amorphous Al2O3 with 7.2 OH per nm², reaction O-H* + MoCp2H2 → O-MoH2(C5H5)* + CpH (MoCp2H2 = bis(cyclopentadienyl)dihydridomolybdenum) at a full inhibitor layer of acetic acid (bound by AcOH + OH* → C2H3O2* + H2O; 5.4 per nm²), 1.11 nm² cell, gas at 10 Pa by transition-state theory on rev-vdW-DF2//r2SCAN+rVV10 (remark: not checked against measurements; one patch of a glass that a learned potential made; the reference layer relaxed to a lower form; the slab has a lower form; with estimated vibrations) -> log10(r_net / s⁻¹) per site at 150 °C, competing reactions neglected -44.0, log10(r_net / s⁻¹) per site at 250 °C, competing reactions neglected -35.8, log10(r_net / s⁻¹) per site at 350 °C, competing reactions neglected -30.2
β-Si3N4(0001) with 6.0 OH and 6.0 NH per nm², reaction Ru(chd)(CO)3 → Ru(chd)(CO)2* + CO (Ru(chd)(CO)3 = tricarbonyl(1,3-cyclohexadiene)ruthenium), 1.50 nm² cell, gas at 10 Pa by transition-state theory on HSE06-D3(BJ)//r2SCAN+rVV10 (remark: r2SCAN+rVV10 missed its lab check on sticking probabilities; the slab has a lower form) -> log10(r_net / s⁻¹) per site at 150 °C, competing reactions neglected -12.2, log10(r_net / s⁻¹) per site at 250 °C, competing reactions neglected -10.1, log10(r_net / s⁻¹) per site at 350 °C, competing reactions neglected -8.6, log10(r_net / s⁻¹) per site at 450 °C, competing reactions neglected -7.5
pristine Ru(0001), reaction [C4H9S]* + Ti(NMe2)4 → NMe2* + [C4H9S]Ti(NMe2)3 (Ti(NMe2)4 = tetrakis(dimethylamido)titanium) at a full inhibitor layer of butanethiol (bound by BuSH → C4H9S* + ½ H2; 5.7 per nm²), less one molecule per cell,, in-plane cell area 1.57 nm², pressure of the gas 10 Pa by transition-state theory on r2SCAN+rVV10 (remark: not checked against measurements; from a constrained structure, not a true saddle; the final products' energy is unknown; with estimated vibrations) -> log10(r_net / s⁻¹) per site at 150 °C, competing reactions neglected -46.1, log10(r_net / s⁻¹) per site at 250 °C, competing reactions neglected -38.6, log10(r_net / s⁻¹) per site at 350 °C, competing reactions neglected -33.5
pristine Cu(111), reaction HfCp(NMe2)3 → Hf(C5H5)(NMe2)2* + NMe2* (HfCp(NMe2)3 = (cyclopentadienyl)tris(dimethylamido)hafnium) at a full inhibitor layer of acetylacetone (enol) (bound by Hacac → C5H7O2* + ½ H2; 2.7 per nm²), less one molecule per cell,, in-plane cell area 1.48 nm², pressure of the gas 10 Pa by transition-state theory on rev-vdW-DF2//r2SCAN+rVV10 (remark: not checked against measurements; an unconfirmed saddle; the inhibitors move aside, over an unknown barrier; the product can fall back, so it assumes a further step that takes 1 s; with estimated vibrations) -> log10(r_net / s⁻¹) per site at 150 °C, competing reactions neglected -21.8, log10(r_net / s⁻¹) per site at 250 °C, competing reactions neglected -20.9, log10(r_net / s⁻¹) per site at 350 °C, competing reactions neglected -20.3
amorphous SiO2 with 4.1 OH per nm², reaction [C5H15N2Si]* + Ru(tmm)(CO)3 → [C5H15N2Si]Ru(tmm)(CO)2* + CO (Ru(tmm)(CO)3 = tricarbonyl(trimethylenemethane)ruthenium) at a full inhibitor layer of tris(dimethylamino)(methyl)silane (bound by SiMe(NMe2)3 + H* → SiC5H15N2* + C2H7N; 1.4 per nm²), 1.45 nm² cell, gas at 10 Pa by transition-state theory on r2SCAN+rVV10 (remark: not checked against measurements; an unconfirmed saddle; one patch of a glass that a learned potential made; the slab has a lower form; with estimated vibrations) -> log10(r_net / s⁻¹) per site at 150 °C, competing reactions neglected -18.4, log10(r_net / s⁻¹) per site at 250 °C, competing reactions neglected -15.2, log10(r_net / s⁻¹) per site at 350 °C, competing reactions neglected -13.0
amorphous HfO2 with 6.7 OH per nm², reaction OH* + MeSO3H → O3SMe* + H2O (MeSO3H = methanesulfonic acid), 1.19 nm² cell, gas at 10 Pa by transition-state theory on optB88-vdW//r2SCAN+rVV10 (remark: r2SCAN+rVV10 missed its lab check on sticking probabilities; no saddle was found; one patch of a glass that a learned potential made; other bonds change too; with estimated vibrations) -> log10(r_net / s⁻¹) per site at 150 °C, competing reactions neglected 4.4, log10(r_net / s⁻¹) per site at 250 °C, competing reactions neglected 4.1, log10(r_net / s⁻¹) per site at 350 °C, competing reactions neglected 3.2, log10(r_net / s⁻¹) per site at 450 °C, competing reactions neglected 3.1
pristine W(110), reaction Ta(NtBu)(NMe2)3 → Ta(NtBu)(NMe2)2* + NMe2* (Ta(NtBu)(NMe2)3 = (tert-butylimido)tris(dimethylamido)tantalum) at a full inhibitor layer of (dimethylamino)trimethylsilane (bound by SiMe3(NMe2) → SiC5H14N* + ½ H2; 2.0 per nm²), less one molecule per cell,, in-plane cell area 1.48 nm², pressure of the gas 10 Pa by transition-state theory on optB88-vdW//r2SCAN+rVV10 (remark: not checked against measurements; the product can fall back, so it assumes a further step that takes 1 s; with estimated vibrations) -> log10(r_net / s⁻¹) per site at 150 °C, competing reactions neglected 0.0, log10(r_net / s⁻¹) per site at 250 °C, competing reactions neglected -1.5, log10(r_net / s⁻¹) per site at 350 °C, competing reactions neglected -4.3
bare TiN(100), reaction [C4H10O3P]* + Mo(cht)(CO)3 → [C4H10O3P]Mo(cht)(CO)2* + CO (Mo(cht)(CO)3 = tricarbonyl(cycloheptatriene)molybdenum) at a full inhibitor layer of butylphosphonic acid (bound by BuPO3H2 → PC4H10O3* + ½ H2; 5.6 per nm²), less one molecule per cell,, 1.78 nm² cell, gas at 10 Pa by transition-state theory on rev-vdW-DF2//r2SCAN+rVV10 (remark: not checked against measurements; a higher saddle may lie on the way; a spectator ligand has slipped on or left its metal; its electronic state is in doubt; with estimated vibrations) -> log10(r_net / s⁻¹) per site at 150 °C, competing reactions neglected -43.1, log10(r_net / s⁻¹) per site at 250 °C, competing reactions neglected -35.5, log10(r_net / s⁻¹) per site at 350 °C, competing reactions neglected -30.3
amorphous InGaZnO4 with 6.9 OH per nm², reaction O-[C3H9Si]* + Ru(EtCp)2 → O-Ru(EtCp)* + [C3H9Si]EtCp (Ru(EtCp)2 = bis(ethylcyclopentadienyl)ruthenium) at a full inhibitor layer of (dimethylamino)trimethylsilane (bound by SiMe3(NMe2) + H* → SiC3H9* + C2H7N; 3.4 per nm²), less one molecule per cell,, 1.16 nm² cell, gas at 10 Pa by transition-state theory on r2SCAN+rVV10 (remark: not checked against measurements; from a constrained structure, not a true saddle; one patch of a glass that a learned potential made; the final products' energy is unknown; the slab has a lower form; with estimated vibrations) -> log10(r_net / s⁻¹) per site at 150 °C, competing reactions neglected -64.7, log10(r_net / s⁻¹) per site at 250 °C, competing reactions neglected -52.6, log10(r_net / s⁻¹) per site at 350 °C, competing reactions neglected -44.4
pristine Pt(111), reaction MoCl5 → MoCl4* + Cl* at a full inhibitor layer of (dimethylamino)trimethylsilane (bound by SiMe3(NMe2) → SiC5H14N* + ½ H2; 1.8 per nm²), less one molecule per cell,, in-plane cell area 1.67 nm², pressure of the gas 10 Pa by transition-state theory on r2SCAN+rVV10 (remark: not checked against measurements; an unconfirmed saddle; the product can fall back, so it assumes a further step that takes 1 s; with estimated vibrations) -> log10(r_net / s⁻¹) per site at 250 °C, competing reactions neglected 1.2, log10(r_net / s⁻¹) per site at 400 °C, competing reactions neglected 1.1, log10(r_net / s⁻¹) per site at 550 °C, competing reactions neglected 1.0
hydroxylated (1̄11) surface of monoclinic ZrO₂, with 4.5 bridging OH groups per nm², reaction O-H* + HfCl4 → O-HfCl3* + HCl at a full inhibitor layer of butanethiol (bound by BuSH + OH* → C4H9S* + H2O; 3.0 per nm²), in-plane cell area 1.33 nm², pressure of the gas 10 Pa by transition-state theory on optB88-vdW//r2SCAN+rVV10 (remark: not checked against measurements; from a constrained structure, not a true saddle; the products lie above the transition state; with estimated vibrations) -> log10(r_net / s⁻¹) per site at 150 °C, competing reactions neglected -0.6, log10(r_net / s⁻¹) per site at 250 °C, competing reactions neglected 2.0, log10(r_net / s⁻¹) per site at 350 °C, competing reactions neglected 3.6
bare Mo(110), reaction Ru(tmm)(CO)3 → Ru(tmm)(CO)3* (between the inhibitors; Ru(tmm)(CO)3 = tricarbonyl(trimethylenemethane)ruthenium) at a full inhibitor layer of (dimethylamino)trimethylsilane (bound by SiMe3(NMe2) → SiC5H14N* + ½ H2; 2.0 per nm²), 1.54 nm² cell, gas at 10 Pa by transition-state theory on r2SCAN+rVV10 (remark: not checked against measurements; from a constrained structure, not a true saddle; its electronic state is in doubt; the inhibitors move aside, over an unknown barrier; the top may be a constrained point on the way into the layer; with estimated vibrations) -> log10(r_net / s⁻¹) per site at 150 °C, competing reactions neglected -3.6, log10(r_net / s⁻¹) per site at 250 °C, competing reactions neglected -3.3, log10(r_net / s⁻¹) per site at 350 °C, competing reactions neglected -3.1